DFT results

compound & space group & system & functional & result \\
\hline
rhombohedral CuInTe2 (copper indium telluride) & R-3m & - & DFT (PBEsol) & wavenumber of the lowest-lying optical phonon at the Brillouin zone centre (negative if imaginary) 55.46 1/cm \\
tetragonal In4 N5 Y1 & I4/m & - & DFT (PBE) & wavenumber of the lowest-lying optical phonon at the Brillouin zone centre (negative if imaginary) 127.4 1/cm \\
rhombohedral Pb1 Sn1 & R-3m & - & DFT (LDA) & wavenumber of the lowest-lying optical phonon at the Brillouin zone centre (negative if imaginary) 34.72 1/cm \\
orthorhombic Co1 Mg1 O2 & Pmn21 & - & PET-OMat-S (machine-learned potential) & wavenumber of the lowest-lying optical phonon at the Brillouin zone centre (negative if imaginary) 108.1 1/cm \\
tetragonal Al2 Co1 Ni1 & P4/mmm & at 3 gigapascals & PET-OMAD-S (machine-learned potential) & wavenumber of the lowest-lying optical phonon at the Brillouin zone centre (negative if imaginary) 187.8 1/cm \\
orthorhombic Nb1 V1 & Cmmm & applied [100]–[001] shear of +1.5% & MACE-MPA-0 (machine-learned potential) & wavenumber of the lowest-lying optical phonon at the Brillouin zone centre (negative if imaginary) 165.9 1/cm \\
tetragonal K2PdCl4 (potassium tetrachloropalladate(II)) & P4/mmm & (001) plane strained biaxially by -0.75% & DFT (r2SCAN) & wavenumber of the lowest-lying optical phonon at the Brillouin zone centre (negative if imaginary) 89.97 1/cm \\
AgWO3 & Pm-3m & - & optB86b-vdW & wavenumber of the lowest-lying optical phonon at the Brillouin zone centre (negative if imaginary) 84.43 1/cm \\
tetragonal Al1 Na1 S2 & I41/amd & - & DFT (PBEsol) & wavenumber of the lowest-lying optical phonon at the Brillouin zone centre (negative if imaginary) -183.0 1/cm; relative permittivity εr (electronic contribution, averaged over directions) 6.219; direction-averaged n(0) 2.494; double refraction (ne − no) -0.109 \\
CaTa2Pb2 & P4/nmm & - & MACE-MPA-0 (machine-learned potential) & wavenumber of the lowest-lying optical phonon at the Brillouin zone centre (negative if imaginary) 38.31 1/cm \\
trigonal Al1 Ga1 P2 & P3m1 & - & DFT (PBEsol) & wavenumber of the lowest-lying optical phonon at the Brillouin zone centre (negative if imaginary) 68.04 1/cm \\
CuPt-ordered InGaAs2 & R3m & - & PET-MAD-S 1.6 (machine-learned potential) & wavenumber of the lowest-lying optical phonon at the Brillouin zone centre (negative if imaginary) 52.56 1/cm \\